DFT results

bixbyite indium oxide (space group Ia-3, #206), Ru-on-In substitution, charge +1, spin 1, on the In site with 6 O at a mean 2.18 Å, about Ci symmetry, nucleus: In with 6 O at 2.12 to 2.30 Å, 3.34 Å from the atom with the most spin, mean of 2 alike by r²SCAN on HSE06 geometries => quadrupole coupling eQVzz/h of ¹¹⁵In 162 MHz, net spin on the atom (in its Voronoi cell) 0.010 electrons